ordered CsAuI1.5Br1.5 (Fmm2) by GGA-PBEsol => mixing enthalpy with respect to I4/mmm CsAuBr3 and I4/mmm CsAuI3 0.680 meV/atom